* AuAgNa2Te2 in Amm2: PET-OMat-S (machine-learned potential) mean atomic volume 27.6 Å3/atom